Formula; Space group; System; Functional; Remark; Result
cubic BaF2; Fm-3m, no. 225; fluorite-type structure, in shear on (111) along [11-2], other stresses relaxed; r²SCAN; "past the peak, where the crystal may have given way; past the first instability in r2SCAN"; volume strain ε_V under 35.9% applied shear strain 5.8 %
hexagonal BN; P63/mmc, no. 194; layered hexagonal structure, in shear on (0001) along [1-100], other stresses relaxed; r²SCAN+rVV10; -; "volume strain ε_V under 1.4% applied shear strain 0.0 %; volume strain ε_V under 3.5% applied shear strain 0.1 %; volume strain ε_V under 5.2% applied shear strain 0.2 %; volume strain ε_V under 6.1% applied shear strain 0.3 %; volume strain ε_V under 7% applied shear strain 0.4 %; volume strain ε_V under 8.2% applied shear strain 0.5 %"
GaSb; F-43m; in shear on (111) along [-1-12], other stresses relaxed; r²SCAN; -; "volume strain ε_V under 21% applied shear strain 0.1 %; volume strain ε_V under 24.5% applied shear strain 0.2 %; volume strain ε_V under 26.8% applied shear strain 0.2 %; volume strain ε_V under 28% applied shear strain 0.1 %; volume strain ε_V under 29.8% applied shear strain 0.1 %; volume strain ε_V under 31.5% applied shear strain -0.2 %"
P; Cmce; black-phosphorus-type structure, axes a < c < b, in shear on (010) along [101], other stresses relaxed; r²SCAN+rVV10; -; "volume strain ε_V under 1.4% applied shear strain 0.0 %; volume strain ε_V under 3.5% applied shear strain 0.1 %; volume strain ε_V under 7% applied shear strain 0.5 %; volume strain ε_V under 10.5% applied shear strain 1.0 %; volume strain ε_V under 12.2% applied shear strain 1.3 %; volume strain ε_V under 14% applied shear strain 1.7 %"
AlN; P63mc, no. 186; ordered alloy formed by replacing 1 out of every 8 N atoms with Bi, wurtzite structure, neutral Al8N7Bi cell of symmetry P3m1, in tension along [0001], other stresses relaxed; r²SCAN; -; "volume strain ε_V in tension at ε = 1% 0.6 %; volume strain ε_V in tension at ε = 2.5% 1.6 %; volume strain ε_V in tension at ε = 5% 3.2 %; volume strain ε_V in tension at ε = 7.5% 4.8 %; volume strain ε_V in tension at ε = 8.8% 5.7 %; volume strain ε_V in tension at ε = 9.4% 6.1 %"
cubic InAs; F-43m, no. 216; under a constant hydrostatic pressure of 4 GPa, in tension along [111], other stresses relaxed, stress and strain counted from the hydrostatic state; r²SCAN; -; "volume strain ε_V in tension at ε = 15% 8.2 %; volume strain ε_V in tension at ε = 17.5% 9.8 %; volume strain ε_V in tension at ε = 20% 12.0 %; volume strain ε_V in tension at ε = 21.4% 13.2 %; volume strain ε_V in tension at ε = 22.5% 14.3 %; volume strain ε_V in tension at ε = 23.8% 15.4 %"